Q: What does PET-OMat-S (machine-learned potential) give for ScTiN<sub>2</sub> [P4/mmm]?
A: The lowest optical phonon at the zone centre (negative if imaginary) is 271.1 cm⁻¹.

Q: What does PET-OMAD-S (machine-learned potential) give for Ti<sub>3</sub>Mo<sub>3</sub>C<sub>5</sub> [Cm]?
A: The lowest optical phonon at the zone centre (negative if imaginary) is 166.5 cm⁻¹.

Task: estimate the PBEsol+D3(BJ) result for CuPt-ordered Ga<sub>2</sub>PAs [R3m].
Answer: lowest optical phonon at the zone centre (negative if imaginary) 63.24 cm⁻¹

Q: What does SevenNet-0 (machine-learned potential) give for Ca<sub>2</sub>TiSnO<sub>6</sub> [I4/m]?
A: The lowest optical phonon at the zone centre (negative if imaginary) is -142.3 cm⁻¹.